Simulation summary

AlBNP in P3m1, no. 156, +2.4% (0001) biaxial strain by SCAN → theoretical smallest direct gap 1.634 eV
CsCl-type LiAg in Pm-3m, no. 221, -1% (110) biaxial strain by PET-OMat-S (machine-learned potential) (remark: without LO-TO splitting) → highest zone-center phonon frequency 323 cm⁻¹